La₂PdAs in Cmcm, No. 63 was studied in r²SCAN, where its density of states N(E) averaged over approximately E_F ± 0.4 eV equals 0.576 states/eV per atom.

Within HSEsol, a neutral ruthenium-on-manganese antisite (site 2 of 4) in NbMn₈Ru₃ in P3m1, No. 156 (36-atom supercell) is found to have a density of states N(E) averaged over approximately E_F ± 0.4 eV of 0.737 states/eV per atom.

Within SOGGA, a neutral nitrogen-site vacancy (site 2 of 4) in Hf₃Zr₂CN₄ in R3m, No. 160 (30-atom supercell) is found to have a density of states N(E) averaged over approximately E_F ± 0.4 eV of 0.291 states/eV per atom.

Magnesium replacing silver in AgInGa₅ in P4/mmm, No. 123 (1 of 8 replaced) was studied in PBEsol, where its density of states N(E) averaged over approximately E_F ± 0.4 eV equals 0.381 states/eV per atom.

Nitrogen replacing carbon in Ti₂GaC MAX phase (1 of 8 replaced) was studied in r²SCAN, where its density of states N(E) averaged over approximately E_F ± 0.4 eV equals 0.349 states/eV per atom.

A neutral antimony-site vacancy in SrPtSb in P6̄m2, No. 187 (24-atom supercell) was studied in PBEsol, where its density of states N(E) averaged over approximately E_F ± 0.4 eV equals 0.518 states/eV per atom.

Within r2SCAN+D3(BJ)-ATM, a neutral interstitial hydrogen atom in Sc₃InS in Pm3̄m, No. 221 (40-atom supercell) is found to have a density of states N(E) averaged over approximately E_F ± 0.4 eV of 0.561 states/eV per atom.

A neutral interstitial oxygen atom in Ta₁₅Ru in Pm3̄m, No. 221 (32-atom supercell) was studied in HSE03, where its density of states N(E) averaged over approximately E_F ± 0.4 eV equals 0.883 states/eV per atom.

Ti₂Si₃ in Fmmm, No. 69 was studied in MS-B86bl, where its density of states N(E) averaged over approximately E_F ± 0.4 eV equals 0.337 states/eV per atom.

Within r2SCAN+SOC, tantalum replacing zirconium in Hf₂Zr₂Al₃ in P6/mmm, No. 191 (1 of 12 replaced) is found to have a density of states N(E) averaged over approximately E_F ± 0.4 eV of 0.517 states/eV per atom.

ScHf₃N₂ in P3̄m1, No. 164 was studied in MS0, where its density of states N(E) averaged over approximately E_F ± 0.4 eV equals 0.671 states/eV per atom.

A neutral silicon-on-tin antisite (site 4 of 5) in Si₆GeSn₅ in Cm, No. 8 (36-atom supercell) was studied in AM05, where its density of states N(E) averaged over approximately E_F ± 0.4 eV equals 0.110 states/eV per atom.

Within BEEF-vdW, CuAuO2 in P21/m is found to have a density of states N(E) averaged over approximately E_F ± 0.4 eV of 0.425 states/eV per atom.

A neutral Ge vacancy in Ti5Ge2Si in Fmmm (32-atom cell) was studied in HSE03, where its density of states N(E) averaged over approximately E_F ± 0.4 eV equals 0.884 states/eV per atom.

A neutral La vacancy (next to 5 As and 1 Bi) in La5As4Bi in I4/mmm (30-atom cell) was studied in LDA, where its density of states N(E) averaged over approximately E_F ± 0.4 eV equals 0.242 states/eV per atom.

Y2HfZrN4 in P2/m was studied in HSE06 (remark: doubtful), where its density of states N(E) averaged over approximately E_F ± 0.4 eV equals 0.235 states/eV per atom.